{"compound": "Si8SeS3", "space_group": "No. 8", "method": "r²SCAN+rVV10", "bulk modulus B_0 [GPa]": 40}
{"compound": "1T-VS2", "space_group": "P-3m1", "system": "Cl substituting for S, 1 in 18", "method": "r²SCAN+D3(BJ)", "DOS near E_F (about ±0.4 eV) [states/eV per atom]": 0.477, "degree of spin polarisation around E_F [%]": 60.67, "net μ_spin per cell [Bohr magnetons]": 9.84, "largest local magnetic moment (spin contribution) [Bohr magnetons]": 1.325}
{"compound": "BaSr2Ca4(11-20) surface", "space_group": "No. 156", "system": "10.0 Å slab", "method": "hybrid DFT (HSE06)", "workfunction [eV]": 2.62}
{"compound": "Zr2Ti5NiSi8", "space_group": "Pm", "system": "neutral O interstitial, 32-atom cell, from the pure elements", "method": "DFT (r2SCAN)", "defect formation energy [eV]": -2.23}
{"compound": "HfCu2Al(10-10) surface", "space_group": "No. 194", "system": "7.2 Å slab", "method": "HSE03", "remark": "doubtful: it includes the strain energy of another functional's geometry", "surface energy [J m-2]": 2.27}
{"compound": "Na2CdSiSe4(100) surface", "space_group": "No. 82", "system": "6.7 Å slab", "method": "HSEsol", "electron affinity χ [eV]": 3.27}
{"compound": "FeCo3Pd2", "space_group": "No. 164", "method": "hybrid DFT (HSE06)", "computed E_gap [eV]": 0.00}
{"compound": "VB3", "space_group": "No. 166", "method": "DFT (r2SCAN)", "mean atomic volume [Å³ per atom]": 7.8}
{"compound": "niobium ditelluride", "system": "Fe on the Nb site in a sheet, 1 of 12 replaced", "method": "MACE-MPA-0 (machine-learned potential)", "energy of substitution [eV]": 1.32}
{"compound": "nickel", "space_group": "No. 166", "system": "neutral H at an interstitial site, periodic cell with 27 atoms", "method": "LDA (VWN)", "remark": "doubtful", "net μ_spin per cell [Bohr magnetons]": 16.24}
{"compound": "Cs5AuAs2", "space_group": "R-3m", "system": "Ni substituting for Au, 1 in 4", "method": "DFT (PBEsol)", "energy of substitution [eV]": 1.44}
{"compound": "L12 ZrAl3", "space_group": "Pm-3m", "system": "(111) surface, 11.8 Å film", "method": "PET-OMat-S (machine-learned potential)", "surface energy [J m-2]": 1.09}
{"compound": "BaSrAg8Zn2", "space_group": "P-6m2", "method": "optPBE-vdW", "DOS near E_F (about ±0.4 eV) [states/eV per atom]": 0.404, "formation energy referenced to the P-6m2 phases of SrAg4Zn and BaAg4Zn [meV per atom]": 0.345}
{"compound": "Ba2AuCu", "space_group": "Pmc21", "method": "hybrid DFT (HSE06)", "DOS near E_F (about ±0.4 eV) [states/eV per atom]": 0.555}
{"compound": "Ba6PtAs2(010) surface", "space_group": "No. 12", "system": "4.6 Å slab", "method": "DFT (PBEsol)", "electron affinity χ [eV]": 2.22}
{"compound": "LiLaAg2P2", "space_group": "P-3m1", "method": "hybrid DFT (HSE06)", "computed minimum direct energy gap [eV]": 1.246, "m_h* (harmonic average over directions) [m₀]": 0.198}